## S3 Se1 Zn4 [No. 215], Ir<sub>Zn</sub>, ordered alloy
r2SCAN results
remark: this charge state isn't settled
net atomic charge of Ir from Bader analysis, defect charge state +1: 0.48 e